First-principles data

Compound & Symmetry & Theory & Result \\
\hline
AlPd8Si2 & C2/m & DFT-r2SCAN & lightness in the CIE L*a*b* color space 79; a* value 0.00; CIELAB yellow-blue coordinate b* 3; CIELAB chroma C* 3 \\
Al2AuSc & P4/mmm & DFT-r2SCAN & lightness in the CIE L*a*b* color space 78; a* value 3; CIELAB yellow-blue coordinate b* 1; CIELAB chroma C* 3 \\
ZnMnO3 & Pnma & DFT-HSE06 & calculated minimum direct band gap 3.09 eV \\
CuFeO8P2 & R3 & r2SCAN+U & enthalpy of formation -1.89 eV atom⁻¹ \\
BaInPt2Sn & P21/m & DFT-r2SCAN & V/N 24.4 Å³/atom \\
Na2PdRh2Se6 & C2/m & DFT-r2SCAN & E(VB) − E(VB−1) 0.07 eV \\
Ca2InPd5 & I4/mmm & DFT-r2SCAN & modulus of rigidity 44.9 GPa; E-modulus 118 GPa; transverse contraction ratio 0.31; volumetric mass density 8.49 g/cm3; bulk modulus B 104 GPa; universal anisotropy index A^U 0.54 \\
Sr3In9Ga2 & Immm & DFT-r2SCAN & indium 5s occupation number per atom 1.2; occupied In 5s band center relative to the Fermi level -5.57 eV; indium 5p occupation number per atom 2.2; occupied In 5p band center relative to the Fermi level -2.91 eV; gallium 4s occupation number per atom 1.4; occupied Ga 4s band center relative to the Fermi level -5.41 eV \\
Ge2Ir7La3 & R-3m & DFT-r2SCAN & N(EF) 0.67 per eV per atom \\
Zr2PdBe2 & P4/mbm & DFT-r2SCAN & closest Be–Be contact distance 2.23 Å; shortest Pd–Be distance 2.55 Å; shortest Zr–Be distance 2.63 Å \\
Ce3In2Pt3Sn & Amm2 & DFT-r2SCAN & N(EF) 1.26 per eV per atom \\
Ag6Al3Ga2 & R-3m & DFT-r2SCAN & ε2^inter(0.5 eV) 111; ε2^inter(0.75 eV) 72; ε2^inter(1 eV) 39; ε2^inter(1.25 eV) 29; ε2^inter(1.5 eV) 21; ε2^inter(2 eV) 17 \\